{"formula": "ScNb4C4N", "sg": "P4/nmm", "xc": "isotropic Eliashberg theory in r2SCAN", "superconducting temperature by isotropic Eliashberg theory [K]": 10.6}
{"formula": "Sr4CdSi7", "sg": "Fmm2", "xc": "isotropic Eliashberg theory in r2SCAN", "superconducting temperature by isotropic Eliashberg theory [K]": 6.7}
{"formula": "Y2Re3Ru", "sg": "P63/mmc", "case": "spin-orbit: if heavy", "xc": "Eliashberg theory (on r2SCAN's linear response, with PBEsol's spin-orbit correction)", "superconducting temperature by isotropic Eliashberg theory [K]": 4.6, "superconducting temperature by anisotropic Eliashberg theory in r2SCAN, with any correction for spin-orbit coupling [K]": 4.9, "electron-phonon coupling λ": 0.73, "logarithmic mean energy of the phonons that couple in r2SCAN, with any correction for spin-orbit coupling [meV]": 13.8, "Sommerfeld coefficient γ in r2SCAN, with any correction for spin-orbit coupling [mJ/(mol K²)]": 19.55, "London penetration depth without defects in r2SCAN, with any correction for spin-orbit coupling [nm]": 73}
{"formula": "Sc4InSe6", "sg": "Cmcm", "xc": "isotropic Eliashberg theory in r2SCAN", "superconducting temperature by isotropic Eliashberg theory [K]": 0.0}
{"formula": "HfVMo", "sg": "Imma", "case": "spin-orbit: if heavy", "xc": "Eliashberg theory (on r2SCAN's linear response, with PBEsol's spin-orbit correction)", "superconducting temperature by isotropic Eliashberg theory [K]": 1.5, "superconducting temperature by anisotropic Eliashberg theory in r2SCAN, with any correction for spin-orbit coupling [K]": 1.7, "electron-phonon coupling λ": 0.51, "logarithmic mean energy of the phonons that couple in r2SCAN, with any correction for spin-orbit coupling [meV]": 17.6, "Sommerfeld coefficient γ in r2SCAN, with any correction for spin-orbit coupling [mJ/(mol K²)]": 12.51, "London penetration depth without defects in r2SCAN, with any correction for spin-orbit coupling [nm]": 62}
{"formula": "Ti6PtPb", "sg": "Pm-3", "xc": "isotropic Eliashberg theory in PBEsol", "superconducting temperature by isotropic Eliashberg theory [K]": 5.7}
{"formula": "CaMgB4", "sg": "P6/mmm", "case": "spin-orbit: if heavy", "xc": "isotropic Eliashberg theory in r2SCAN", "superconducting temperature by isotropic Eliashberg theory [K]": 20.7}
{"formula": "Zn3GaAl3", "sg": "R-3", "case": "spin-orbit: if heavy", "xc": "isotropic Eliashberg theory in r2SCAN", "superconducting temperature by isotropic Eliashberg theory [K]": 2.1}